| Crystal | Symmetry | Case | Method | Remark | Result |
|---|---|---|---|---|---|
| BaAl2Te4 | No. 125 | (100) surface plane, film 8.4 angstroms in thickness | BEEF-vdW | doubtful: it includes the strain energy of another functional's geometry | surface energy per unit area 0.23 J m-2 |
| Cu3Si | P63/mmc | (0001) surface, 8.1 Å film | PBEsol+D3(BJ)-ATM | doubtful | work function 4.88 eV |
| Ca3AsP2 | No. 189 | neutral N_i, 36 atoms per supercell | DFT-r2SCAN | - | total spin magnetic moment of the cell 1 μ_B; largest atomic spin magnetic moment 0.187 μ_B |
| tetragonal Cr2B | - | Ti_Cr, 1 out of 16 | DFT-PBEsol | - | energy of substitution -0.03 eV |
| Mg3La3AuIn2 | No. 189 | (10-10) surface plane, film 19.9 angstroms in thickness | PET-OMat-S (machine-learned potential) | - | surface energy per unit area 0.85 J m-2 |
| Ag3Zn3Ga2 | No. 12 | (010) surface plane, film 8.5 angstroms in thickness | DFT-PBEsol | - | work function 4.28 eV |
| CaMg2Pd9 | No. 123 | Au_Pd (site 3 of 4), 1 out of 18 | DFT-r2SCAN | - | energy of substitution -0.24 eV |
| CaPtIn5 | No. 123 | Co_Pt, 1 out of 4 | DFT-r2SCAN | - | energy of substitution 1.91 eV |
| Pd6AuSb2 | No. 12 | neutral V_Pd (next to 1 Au, 8 Pd and 3 Sb), 36-atom cell, chemical potentials of the pure elements | DFT-HSE06 | doubtful: it includes the strain energy of another functional's geometry | E_form 1.13 eV |
| Rb2LiInF6 | No. 225 | Sr_Rb, 1 out of 8 | r2SCAN+D3(BJ) | doubtful | total spin magnetic moment of the cell 0.407 μ_B; largest atomic spin magnetic moment 0.019 μ_B |
| MgH6Cu3O6Cl2 | P-3m1 | neutral Cl interstitial, 36-atom cell | r2SCAN+D4 | - | total spin magnetic moment of the cell 5 μ_B; largest atomic spin magnetic moment 0.568 μ_B |
| InGaSe2 | No. 156 | nanosheet, 1 monolayer | r2SCAN+D3(BJ) | - | ΔHf -0.59 eV per atom |
| TiPd2 | No. 139 | Sn_Pd, 1 out of 18 | HISS | - | average DOS within approximately ±0.4 eV of the Fermi level 0.317 states/eV per atom |
| InMnGaF6 | No. 149 | - | DFT-PBEsol | without LO-TO splitting | highest-frequency Γ mode without LO–TO splitting 485 cm⁻¹ |
| InGaS2Se | No. 8 | (010) surface plane, film 3.8 angstroms in thickness | DFT-PBEsol | - | surface energy per unit area 0.35 J m-2 |
| KInTe2 | I4/mcm | (100) surface, 4.3 Å film | DFT-r2SCAN | - | computed electronic band gap 2.38 eV |
| BaRuZnP | No. 129 | - | PET-OMAD-S (machine-learned potential) | - | Voigt–Reuss–Hill shear modulus 20.30 GPa; E_VRH 53.62 GPa; elastic stiffness coefficient c11 116.1 GPa; elastic stiffness coefficient c12 35.59 GPa; elastic stiffness coefficient c13 27.38 GPa; elastic stiffness coefficient c33 60.48 GPa |
| PtCuAl2 | No. 225 | neutral V_Pt, 32 atoms per supercell | optB88-vdW | - | average DOS within approximately ±0.4 eV of the Fermi level 0.241 states/eV per atom |
| InGaSSe | No. 12 | As_S, 1 out of 6 | GAM | - | computed maximum bandgap in the neighbourhood of the Fermi energy 1.031 eV; computed energy of the lowest unoccupied state relative to the highest occupied state 0.000 eV |
| Li2CdSiTe3Se | No. 8 | - | DFT-HSE06 | - | compression modulus 31 GPa |
| BaCoSe2O8 | No. 12 | - | PET-OMat-S (machine-learned potential) | - | Voigt–Reuss–Hill shear modulus 22.90 GPa; E_VRH 58.26 GPa; maximum phonon frequency at Γ (simulation cell) 862.7 cm⁻¹; Poisson's ratio (Voigt–Reuss–Hill average) 0.272; longitudinal acoustic velocity (polycrystalline average) 4.187 km s⁻¹; S-wave velocity of the polycrystalline material 2.344 km s⁻¹ |
| RbScHgF6 | No. 149 | O_F, 16.7% O doping | DFT-HSE06 | doubtful: the result may have an error that comes from the set-up or the analysis | average distance from the dopant atom to the nearest neighboring atom 2.061 Å |
| SmMnSi | No. 129 | - | PBEsol+U | - | average DOS within approximately ±0.2 eV of the Fermi level 0.946 states/eV per atom; degree of spin polarisation around EF -19.82 %; largest atomic spin magnetic moment 5.715 μ_B |
| D019 WIr3 | - | - | WC | - | average DOS within approximately ±0.4 eV of the Fermi level 0.574 states/eV per atom |
| Na3TeH | No. 221 | As_Te, 1 out of 8 | DFT-HSE06 | - | total spin magnetic moment of the cell 1 μ_B |
| Sc5Ga2Si | No. 69 | neutral Ga_Sc (14-fold site), 32-atom cell, chemical potentials of the pure elements | DFT-PBEsol | doubtful: it relaxed to a cell whose proportions differ from the given one's by over 8% | E_form -0.01 eV |
| Cs2RbInI4 | P2/m | Hg substituting for In, 1 in 4 | DFT-PBEsol | - | total spin magnetic moment of the cell 1 μ_B; largest atomic spin magnetic moment 0.393 μ_B |
| YVSe4 | I41/a | - | PET-OMAD-S (machine-learned potential) | - | ΔHf -0.93 eV per atom |
| UCuAs2 | No. 129 | (100) surface plane, film 5.9 angstroms in thickness | DFT-PBEsol | - | surface energy per unit area 1.47 J m-2 |
| YTa2Ni9 | No. 166 | neutral V_Ni (10-fold site), 36-atom cell, chemical potentials of the pure elements | DFT-PBEsol | - | E_form 2.06 eV |
| NaLiTe | Pnma | (010) surface, 11.4 Å film | GAM | - | ionisation energy 4.45 eV |
| ScAgSn | No. 186 | In_Sn, 1 out of 12 | DFT-HSE06 | - | average DOS within approximately ±0.4 eV of the Fermi level 0.163 states/eV per atom |